Task: estimate the r²SCAN+rVV10 result for triclinic BiAlCl6 (space group No. 2).
Answer: net moment 0.00 μB per atom